DFT results

compound, symmetry, functional, mean distance from Ca to its 16 nearest neighbours [Å], mean distance from Sr to its 16 nearest neighbours [Å]
ordered Sr₁.₅Ca₀.₅AuZn₃, Pm, DFT-r2SCAN, 3.410, 3.474